Relaxed structures from a DFT study of Ti on Ge's site at the 30° Shockley partial in Ge (Fd-3m)

They can include metastable forms and reference structures, such as a clean host or a free molecule. Learned potentials proposed many of the starting structures, and made any amorphous part.

The defect in the perfect supercell (Ge575Ti, charge -2, net moment 2 μB), relaxed in r2SCAN:
576
Lattice="20.8635 -19.6703 0 20.8635 19.6703 0 0 0 16.0607" pbc="T T T"
Ge 20.861 -17.212 -0.001
Ge 23.178 -16.39 0
Ge 16.226 -13.938 0
Ge 23.183 -13.931 0
Ge 18.544 -13.114 -0.001
Ge 25.501 -13.108 0.001
Ge 11.59 -10.657 0
Ge 18.547 -10.655 0
Ge 25.503 -10.648 0.003
Ge 13.908 -9.836 0
Ge 20.865 -9.834 -0.001
Ge 27.816 -9.816 0.01
Ge 13.91 -7.377 0
Ge 20.869 -7.375 0
Ge 9.27 -6.556 0
Ge 16.228 -6.556 0
Ge 23.188 -6.555 0
Ge 9.271 -4.097 0
Ge 16.229 -4.097 0
Ge 23.19 -4.096 0
Ge 30.176 -4.099 0.002
Ge 4.63 -3.278 0.001
Ge 11.59 -3.277 0
Ge 18.548 -3.278 0
Ge 4.633 -0.819 0
Ge 11.591 -0.818 0
Ge 18.548 -0.82 0
Ge 25.508 -0.821 0
Ge 6.951 0.001 0.001
Ge 13.909 0.003 0
Ge 20.866 0.001 0
Ge 41.718 0 -0.001
Ge 34.77 2.444 -0.001
Ge 6.954 2.46 0
Ge 13.909 2.461 0.001
Ge 20.864 2.461 0
Ge 27.821 2.454 0
Ge 9.272 3.281 0.002
Ge 16.229 3.28 -0.001
Ge 23.183 3.28 0
Ge 9.276 5.74 0.002
Ge 23.18 5.739 0
Ge 30.136 5.733 0
Ge 18.542 6.567 -0.001
Ge 25.499 6.559 0
Ge 32.454 6.554 -0.001
Ge 11.587 9.023 0.008
Ge 25.497 9.018 0
Ge 20.858 9.842 -0.001
Ge 27.816 9.836 0
Ge 27.815 12.295 0
Ge 23.172 13.115 0
Ge 23.175 15.574 -0.001
Ge 13.957 9.902 0.083
Ge 33.646 -6.561 1.941
Ge 19.699 -16.393 2.007
Ge 19.704 -13.935 2.007
Ge 26.663 -13.928 2.007
Ge 15.067 -13.116 2.007
Ge 22.021 -13.112 2.008
Ge 15.068 -10.657 2.007
Ge 22.023 -10.653 2.008
Ge 28.987 -10.643 2.007
Ge 10.431 -9.835 2.007
Ge 17.386 -9.835 2.007
Ge 24.34 -9.83 2.009
Ge 31.298 -9.799 2.003
Ge 10.431 -7.376 2.007
Ge 17.389 -7.376 2.007
Ge 24.352 -7.371 2.007
Ge 31.311 -7.34 1.985
Ge 12.749 -6.556 2.007
Ge 19.707 -6.557 2.007
Ge 26.674 -6.555 1.998
Ge 5.792 -4.097 2.007
Ge 12.75 -4.097 2.007
Ge 19.709 -4.099 2.007
Ge 26.673 -4.095 2.006
Ge 33.591 -4.099 1.978
Ge 8.111 -3.277 2.008
Ge 15.069 -3.277 2.008
Ge 22.027 -3.278 2.007
Ge 28.994 -3.282 1.994
Ge 35.917 -3.292 1.989
Ge 1.154 -0.82 2.006
Ge 8.112 -0.819 2.008
Ge 15.069 -0.818 2.008
Ge 22.027 -0.819 2.007
Ge 28.985 -0.824 2.007
Ge 35.923 -0.833 2
Ge 3.472 0.001 2.007
Ge 10.431 0.001 2.008
Ge 17.388 0.001 2.008
Ge 24.346 -0.001 2.006
Ge 31.306 -0.012 1.993
Ge 38.24 -0.006 2.004
Ge 31.296 2.448 2.006
Ge 3.476 2.46 2.007
Ge 10.431 2.458 2.009
Ge 17.387 2.46 2.008
Ge 24.343 2.459 2.007
Ge 38.246 2.453 2.006
Ge 5.794 3.283 2.007
Ge 12.748 3.282 2.009
Ge 19.704 3.282 2.007
Ge 26.662 3.278 2.006
Ge 33.613 3.273 2.005
Ge 12.745 5.741 2.006
Ge 19.701 5.742 2.006
Ge 26.658 5.737 2.007
Ge 33.612 5.732 2.007
Ge 15.068 6.543 2.009
Ge 8.116 6.568 2.007
Ge 22.02 6.561 2.007
Ge 28.977 6.556 2.007
Ge 15.089 8.997 2.049
Ge 22.018 9.021 2.006
Ge 28.976 9.015 2.007
Ge 24.337 9.838 2.008
Ge 17.393 9.855 2.006
Ge 17.358 12.315 1.985
Ge 24.335 12.297 2.007
Ge 19.685 13.116 2.004
Ge 26.654 13.115 2.008
Ge 19.693 15.575 2.001
Ge 22.013 16.391 2.007
Ge 20.861 -17.212 4.015
Ge 23.179 -16.39 4.015
Ge 16.226 -13.936 4.015
Ge 23.183 -13.931 4.015
Ge 18.544 -13.114 4.015
Ge 25.501 -13.108 4.015
Ge 11.59 -10.656 4.015
Ge 18.546 -10.655 4.016
Ge 25.504 -10.649 4.015
Ge 13.908 -9.835 4.015
Ge 20.863 -9.834 4.016
Ge 27.822 -9.826 4.014
Ge 13.909 -7.377 4.015
Ge 20.868 -7.375 4.015
Ge 27.829 -7.366 4.012
Ge 9.271 -6.556 4.015
Ge 16.227 -6.556 4.015
Ge 23.187 -6.555 4.014
Ge 30.15 -6.553 4.004
Ge 9.272 -4.097 4.015
Ge 16.229 -4.098 4.015
Ge 23.188 -4.096 4.015
Ge 30.141 -4.093 4.012
Ge 37.076 -4.094 4.005
Ge 4.631 -3.277 4.015
Ge 11.59 -3.277 4.016
Ge 18.548 -3.279 4.014
Ge 25.507 -3.279 4.013
Ge 32.463 -3.283 4.002
Ge 4.634 -0.818 4.015
Ge 11.591 -0.819 4.016
Ge 18.549 -0.822 4.014
Ge 25.505 -0.82 4.015
Ge 32.451 -0.825 4.012
Ge 39.402 -0.822 4.013
Ge 6.952 0.003 4.015
Ge 13.909 0.002 4.016
Ge 20.866 0.001 4.015
Ge 27.824 -0.001 4.013
Ge 34.771 -0.007 4.01
Ge 41.72 -0.001 4.015
Ge 6.955 2.462 4.015
Ge 13.909 2.461 4.016
Ge 20.865 2.461 4.015
Ge 27.82 2.457 4.015
Ge 34.769 2.452 4.014
Ge 9.272 3.284 4.015
Ge 16.23 3.276 4.019
Ge 23.183 3.28 4.015
Ge 30.139 3.276 4.013
Ge 37.087 3.275 4.014
Ge 9.274 5.744 4.015
Ge 16.228 5.735 4.02
Ge 23.18 5.739 4.015
Ge 30.135 5.735 4.015
Ge 11.591 6.57 4.015
Ge 18.544 6.564 4.015
Ge 25.499 6.559 4.015
Ge 32.453 6.555 4.015
Ge 11.586 9.03 4.009
Ge 18.543 9.024 4.015
Ge 25.498 9.018 4.015
Ge 20.862 9.841 4.016
Ge 27.817 9.837 4.015
Ge 13.901 9.857 4.022
Ge 13.894 12.317 3.99
Ge 20.853 12.3 4.011
Ge 27.816 12.295 4.015
Ge 16.219 13.117 4.011
Ge 23.174 13.116 4.015
Ge 23.176 15.575 4.014
Ge 18.534 16.389 4.013
Ge 19.7 -16.393 6.023
Ge 19.704 -13.934 6.023
Ge 26.661 -13.928 6.023
Ge 15.066 -13.115 6.023
Ge 22.022 -13.112 6.023
Ge 15.067 -10.656 6.023
Ge 22.025 -10.653 6.023
Ge 28.979 -10.645 6.023
Ge 10.431 -9.835 6.023
Ge 17.385 -9.835 6.023
Ge 24.343 -9.831 6.023
Ge 31.297 -9.822 6.023
Ge 10.431 -7.377 6.023
Ge 17.388 -7.376 6.023
Ge 24.348 -7.371 6.023
Ge 31.297 -7.362 6.023
Ge 12.749 -6.557 6.023
Ge 19.706 -6.556 6.023
Ge 26.668 -6.554 6.023
Ge 33.62 -6.554 6.023
Ge 5.793 -4.096 6.023
Ge 12.75 -4.098 6.023
Ge 19.708 -4.098 6.022
Ge 26.666 -4.095 6.023
Ge 33.605 -4.094 6.023
Ge 8.111 -3.276 6.023
Ge 15.069 -3.278 6.023
Ge 22.027 -3.278 6.023
Ge 28.985 -3.28 6.023
Ge 35.927 -3.283 6.023
Ge 1.154 -0.819 6.023
Ge 8.113 -0.817 6.023
Ge 15.07 -0.82 6.023
Ge 22.026 -0.818 6.023
Ge 28.98 -0.821 6.023
Ge 35.924 -0.824 6.023
Ge 3.473 0.001 6.023
Ge 10.431 0.004 6.023
Ge 17.39 -0.004 6.022
Ge 24.345 0 6.023
Ge 31.299 -0.003 6.022
Ge 38.243 -0.004 6.023
Ge 3.476 2.461 6.023
Ge 10.432 2.463 6.023
Ge 17.39 2.453 6.023
Ge 24.342 2.459 6.023
Ge 31.293 2.455 6.023
Ge 38.246 2.455 6.023
Ge 5.794 3.283 6.023
Ge 12.75 3.285 6.023
Ge 19.705 3.281 6.023
Ge 26.661 3.279 6.023
Ge 33.612 3.275 6.023
Ge 12.748 5.745 6.023
Ge 19.703 5.741 6.023
Ge 26.658 5.738 6.023
Ge 33.612 5.733 6.023
Ge 8.115 6.566 6.023
Ge 15.066 6.566 6.023
Ge 22.022 6.56 6.023
Ge 28.977 6.558 6.023
Ge 15.062 9.027 6.023
Ge 22.022 9.02 6.023
Ge 28.976 9.016 6.023
Ge 17.382 9.846 6.023
Ge 24.34 9.839 6.023
Ge 17.375 12.305 6.023
Ge 24.336 12.297 6.023
Ge 19.696 13.116 6.023
Ge 26.656 13.115 6.023
Ge 19.695 15.575 6.023
Ge 22.015 16.392 6.023
Ge 20.861 -17.212 8.031
Ge 23.179 -16.39 8.031
Ge 16.226 -13.937 8.03
Ge 23.183 -13.931 8.031
Ge 18.543 -13.114 8.03
Ge 25.501 -13.108 8.031
Ge 11.59 -10.656 8.031
Ge 18.545 -10.655 8.03
Ge 25.504 -10.649 8.031
Ge 13.908 -9.836 8.031
Ge 20.863 -9.834 8.03
Ge 27.822 -9.826 8.032
Ge 13.909 -7.377 8.031
Ge 20.868 -7.375 8.03
Ge 27.829 -7.366 8.033
Ge 9.271 -6.556 8.03
Ge 16.228 -6.556 8.031
Ge 23.187 -6.555 8.032
Ge 30.15 -6.553 8.043
Ge 9.272 -4.097 8.03
Ge 16.229 -4.098 8.031
Ge 23.188 -4.096 8.031
Ge 30.141 -4.093 8.034
Ge 37.077 -4.093 8.041
Ge 4.631 -3.277 8.03
Ge 11.59 -3.277 8.03
Ge 18.548 -3.28 8.031
Ge 25.507 -3.279 8.033
Ge 32.463 -3.282 8.045
Ge 4.634 -0.818 8.031
Ge 11.591 -0.819 8.03
Ge 18.548 -0.821 8.031
Ge 25.505 -0.82 8.031
Ge 32.451 -0.825 8.033
Ge 39.402 -0.822 8.033
Ge 6.952 0.003 8.03
Ge 13.909 0.002 8.03
Ge 20.866 0.001 8.031
Ge 27.825 -0.001 8.033
Ge 34.77 -0.007 8.036
Ge 41.72 -0.001 8.031
Ge 6.954 2.462 8.03
Ge 13.909 2.461 8.03
Ge 20.864 2.461 8.031
Ge 27.82 2.457 8.03
Ge 34.769 2.452 8.031
Ge 9.272 3.284 8.03
Ge 16.23 3.276 8.027
Ge 23.183 3.28 8.031
Ge 30.139 3.276 8.033
Ge 37.087 3.275 8.031
Ge 9.274 5.744 8.031
Ge 16.228 5.734 8.025
Ge 23.18 5.739 8.031
Ge 30.135 5.735 8.03
Ge 11.591 6.57 8.032
Ge 18.544 6.564 8.031
Ge 25.499 6.559 8.031
Ge 32.454 6.555 8.031
Ge 11.586 9.03 8.036
Ge 18.543 9.024 8.03
Ge 25.498 9.018 8.031
Ge 20.862 9.841 8.029
Ge 27.817 9.837 8.031
Ge 13.901 9.858 8.023
Ge 20.854 12.3 8.034
Ge 27.816 12.296 8.03
Ge 16.219 13.117 8.036
Ge 23.174 13.116 8.03
Ge 23.176 15.575 8.031
Ge 18.535 16.389 8.033
Ge 13.894 12.318 8.056
Ge 19.699 -16.393 10.039
Ge 19.704 -13.935 10.038
Ge 26.663 -13.928 10.038
Ge 15.067 -13.116 10.039
Ge 22.021 -13.112 10.038
Ge 15.068 -10.657 10.038
Ge 22.024 -10.653 10.037
Ge 28.988 -10.643 10.038
Ge 10.431 -9.835 10.038
Ge 17.386 -9.835 10.038
Ge 24.34 -9.83 10.037
Ge 31.299 -9.799 10.043
Ge 10.431 -7.376 10.038
Ge 17.389 -7.376 10.038
Ge 24.352 -7.371 10.039
Ge 12.749 -6.556 10.038
Ge 19.707 -6.557 10.038
Ge 26.673 -6.554 10.047
Ge 5.792 -4.097 10.038
Ge 12.75 -4.097 10.038
Ge 19.709 -4.099 10.038
Ge 26.673 -4.095 10.039
Ge 8.111 -3.277 10.038
Ge 15.069 -3.277 10.038
Ge 22.027 -3.278 10.039
Ge 1.154 -0.819 10.039
Ge 8.112 -0.819 10.038
Ge 15.069 -0.818 10.038
Ge 22.027 -0.819 10.038
Ge 28.985 -0.824 10.039
Ge 35.923 -0.833 10.046
Ge 3.472 0.001 10.038
Ge 10.43 0.001 10.037
Ge 17.388 0.001 10.038
Ge 24.346 0 10.039
Ge 38.24 -0.006 10.041
Ge 31.296 2.448 10.039
Ge 3.476 2.461 10.038
Ge 10.431 2.459 10.037
Ge 17.386 2.46 10.038
Ge 24.343 2.459 10.038
Ge 38.246 2.453 10.039
Ge 5.794 3.283 10.038
Ge 12.748 3.282 10.037
Ge 19.704 3.283 10.038
Ge 26.662 3.278 10.039
Ge 33.613 3.273 10.041
Ge 12.745 5.741 10.04
Ge 19.701 5.742 10.04
Ge 26.658 5.737 10.038
Ge 33.612 5.732 10.038
Ge 15.068 6.543 10.037
Ge 8.116 6.568 10.039
Ge 22.02 6.561 10.038
Ge 28.977 6.556 10.039
Ge 15.089 8.997 9.996
Ge 22.017 9.021 10.039
Ge 28.976 9.015 10.038
Ge 24.337 9.838 10.038
Ge 17.394 9.855 10.04
Ge 24.335 12.297 10.039
Ge 19.686 13.116 10.041
Ge 26.654 13.115 10.038
Ge 19.693 15.575 10.045
Ge 22.013 16.392 10.039
Ge 31.31 -7.34 10.062
Ge 33.645 -6.56 10.105
Ge 33.591 -4.098 10.069
Ge 28.994 -3.282 10.052
Ge 35.917 -3.292 10.057
Ge 31.306 -0.012 10.052
Ge 17.359 12.315 10.061
Ge 20.861 -17.212 12.046
Ge 23.178 -16.39 12.046
Ge 16.227 -13.938 12.046
Ge 23.183 -13.931 12.045
Ge 18.544 -13.114 12.046
Ge 25.5 -13.108 12.045
Ge 11.59 -10.657 12.046
Ge 18.547 -10.655 12.046
Ge 25.502 -10.648 12.043
Ge 13.908 -9.836 12.046
Ge 20.865 -9.834 12.046
Ge 27.816 -9.816 12.036
Ge 13.91 -7.377 12.046
Ge 20.87 -7.375 12.046
Ge 9.27 -6.556 12.046
Ge 16.228 -6.556 12.046
Ge 23.188 -6.555 12.046
Ge 9.271 -4.097 12.046
Ge 16.229 -4.097 12.046
Ge 23.19 -4.096 12.046
Ge 30.176 -4.099 12.045
Ge 4.63 -3.278 12.045
Ge 11.59 -3.277 12.046
Ge 18.548 -3.279 12.045
Ge 25.51 -3.28 12.048
Ge 4.633 -0.819 12.046
Ge 11.591 -0.818 12.046
Ge 18.548 -0.82 12.045
Ge 25.508 -0.821 12.046
Ge 39.402 -0.824 12.05
Ge 6.951 0.002 12.045
Ge 13.909 0.003 12.046
Ge 20.866 0.001 12.046
Ge 27.828 -0.005 12.049
Ge 41.718 -0.001 12.046
Ge 34.77 2.444 12.046
Ge 6.953 2.46 12.046
Ge 13.909 2.462 12.045
Ge 20.864 2.461 12.046
Ge 27.821 2.454 12.046
Ge 9.272 3.281 12.044
Ge 16.228 3.281 12.047
Ge 23.183 3.28 12.046
Ge 30.14 3.274 12.047
Ge 37.086 3.273 12.047
Ge 9.276 5.74 12.044
Ge 23.18 5.739 12.046
Ge 30.136 5.733 12.046
Ge 18.542 6.567 12.047
Ge 25.499 6.559 12.046
Ge 32.454 6.554 12.046
Ge 11.586 9.022 12.04
Ge 25.497 9.018 12.046
Ge 20.858 9.843 12.046
Ge 27.816 9.836 12.046
Ge 13.956 9.897 11.963
Ge 20.851 12.302 12.049
Ge 27.815 12.295 12.046
Ge 23.172 13.116 12.046
Ge 23.175 15.575 12.046
Ge 18.523 16.389 12.049
Ge 27.853 -7.357 12.053
Ge 30.181 -6.562 12.106
Ge 37.07 -4.098 12.078
Ge 32.458 -0.868 12.052
Ge 34.765 -0.014 12.056
Ge 16.226 5.74 12.05
Ge 11.593 6.567 12.052
Ge 18.537 9.027 12.053
Ge 16.151 13.11 12.053
Ge 32.519 -3.331 12.155
Ge 13.766 12.49 12.293
Ge 19.699 -16.393 14.053
Ge 19.706 -13.934 14.053
Ge 26.654 -13.939 14.053
Ge 15.067 -13.116 14.053
Ge 22.023 -13.111 14.053
Ge 15.068 -10.657 14.053
Ge 22.027 -10.652 14.053
Ge 28.93 -10.677 14.053
Ge 10.431 -9.835 14.053
Ge 17.386 -9.835 14.053
Ge 24.345 -9.829 14.053
Ge 31.198 -9.771 14.055
Ge 10.431 -7.376 14.053
Ge 17.389 -7.376 14.053
Ge 24.353 -7.37 14.053
Ge 31.576 -7.188 14.053
Ge 12.749 -6.556 14.053
Ge 19.708 -6.556 14.053
Ge 26.672 -6.554 14.053
Ge 33.617 -4.553 14.054
Ge 5.792 -4.096 14.053
Ge 12.75 -4.098 14.053
Ge 19.709 -4.097 14.053
Ge 26.679 -4.094 14.053
Ge 8.11 -3.277 14.053
Ge 15.068 -3.277 14.053
Ge 22.028 -3.278 14.053
Ge 29.004 -3.291 14.053
Ge 35.808 -3.329 14.053
Ge 35.922 -0.867 14.053
Ge 1.152 -0.822 14.053
Ge 8.112 -0.818 14.053
Ge 15.069 -0.818 14.053
Ge 22.027 -0.819 14.053
Ge 28.989 -0.831 14.053
Ge 3.47 -0.003 14.053
Ge 10.43 0.003 14.053
Ge 17.388 0 14.053
Ge 24.347 -0.001 14.053
Ge 31.31 -0.014 14.053
Ge 38.23 -0.011 14.053
Ge 31.297 2.445 14.053
Ge 38.246 2.449 14.053
Ge 3.472 2.455 14.053
Ge 10.431 2.462 14.053
Ge 17.387 2.457 14.053
Ge 24.343 2.458 14.053
Ge 5.789 3.275 14.054
Ge 12.749 3.282 14.053
Ge 19.704 3.282 14.053
Ge 26.662 3.277 14.053
Ge 33.613 3.272 14.053
Ge 12.75 5.738 14.054
Ge 19.701 5.742 14.053
Ge 26.658 5.736 14.053
Ge 33.613 5.73 14.053
Ge 8.11 6.54 14.054
Ge 15.061 6.567 14.054
Ge 22.02 6.562 14.053
Ge 28.977 6.556 14.053
Ge 15.074 9.022 14.053
Ge 22.018 9.021 14.053
Ge 28.975 9.015 14.053
Ge 24.337 9.839 14.053
Ge 17.378 9.87 14.053
Ti 12.755 10.868 14.053
Ge 17.354 12.329 14.054
Ge 24.334 12.297 14.053
Ge 19.681 13.116 14.053
Ge 26.654 13.115 14.053
Ge 19.693 15.575 14.053
Ge 22.011 16.39 14.053
Ge 13.764 12.495 15.811
Ge 30.182 -6.561 16.001
Ge 37.071 -4.098 16.028
Ge 32.518 -3.331 15.953
Ge 34.765 -0.014 16.05
Ge 27.854 -7.357 16.054
Ge 25.51 -3.28 16.058
Ge 32.458 -0.868 16.054
Ge 39.402 -0.823 16.057
Ge 27.828 -0.005 16.058
Ge 30.14 3.274 16.059
Ge 37.086 3.273 16.059
Ge 16.226 5.739 16.057
Ge 11.594 6.568 16.056
Ge 18.537 9.026 16.053
Ge 20.851 12.302 16.058
Ge 16.151 13.11 16.053
Ge 18.523 16.39 16.057
